DFT results

RbMgBO3 (#198), gap: HSE06, wavelength: 589, thickness: 500
functional: r2SCAN
computed Kane energy parameter of the lowest vertical band-to-band transition: 0.00 eV

LiSrCaMg2AlN4 (P2/m), gap: HSE06, wavelength: 589, thickness: 500
functional: r2SCAN
computed Kane energy parameter of the lowest vertical band-to-band transition: 0.16 eV

Ag31Cu(SO4)8Te8 (R3), gap: HSE06, wavelength: 589, thickness: 500
functional: r2SCAN
computed Kane energy parameter of the lowest vertical band-to-band transition: 0.01 eV

TiTaV2O9I (#85), gap: G0W0, wavelength: 589, thickness: 500
functional: r²SCAN+rVV10
computed Kane energy parameter of the lowest vertical band-to-band transition: 0.04 eV

SrBON (#161), gap: HSE06, wavelength: 589, thickness: 500
functional: r2SCAN
computed Kane energy parameter of the lowest vertical band-to-band transition: 0.08 eV

Sn2GeO6 (#136), gap: HSE06, wavelength: 589, thickness: 500
functional: r2SCAN
computed Kane energy parameter of the lowest vertical band-to-band transition: 0.00 eV

Ag5CuV2O8 (#1), gap: HSE06, wavelength: 589, thickness: 500
functional: r2SCAN
computed Kane energy parameter of the lowest vertical band-to-band transition: 0.02 eV

SiC (#62), gap: HSE06, wavelength: 589, thickness: 500
functional: r2SCAN
computed Kane energy parameter of the lowest vertical band-to-band transition: 0.00 eV